Task: estimate the PET-OMAD-S (machine-learned potential) result for AlHf$_{2}$C (R3m) (lattice parameters set to Hf$_{2}$GaC values).
Answer: min. optical phonon freq. at Γ (imag. as negative) 138.9 cm^-1

Q: What does DFT (PBEsol) give for Zn$_{2}$HgCdS$_{4}$ (Cm) (uniaxial strain ε = -0.75% along [010])?
A: The min. optical phonon freq. at Γ (imag. as negative) is 28.39 cm^-1.